Q: What does PBEsol ΔSCF on r²SCAN+rVV10 geometries give for a surface Hf atom (bonded to 5 O, and to C of the adsorbate; 0.7 Å below the adsorbate-free surface's top heavy atom) beside intact adsorbed InMe3 on bare monoclinic HfO2(001) (coverage 0.95 per nm²) (remark: its lab check passed, but had no case like this; the surface is metastable, as it has a lower form; less sure for a transition metal in a compound)?
A: The hafnium 4f7/2 core-electron binding energy shift (ΔCEBE) from the same level in the substrate is 0.02 eV.